First-principles data

formula, symmetry, case, theory, remark, density of states within about 0.4 eV of the Fermi level [states/eV per atom]
Y2BiO2, "I4/mmm, #139", "In_Bi center, 11.1% In-doped", DFT (PBEsol), doubtful, 0.154
Ca4AuGa3, Pmm2, -, DFT (r2SCAN), -, 0.624
Ba2Ir3RhGa10, "Cm, #8", -, DFT (PBEsol), -, 0.449
Y3Sb2Se, P-3m1, "I substituting for Se, 1 in 4", hybrid DFT (HSE06), -, 0.306
D88 Ti5Si3, -, -, rVV10, -, 0.724
TiMoAl6, "P4/mmm, #123", "Hg_Al center (next to 8 Al and 4 Ti), 1/24 substitution", DFT (LDA), -, 0.402
HfZrMoIr, F-43m, "neutral Mo-on-Hf antisite, 32-atom cell", r2SCAN+SOC, -, 0.667
La2PdCu3As4, "P-4m2, #115", -, HISS, -, 0.223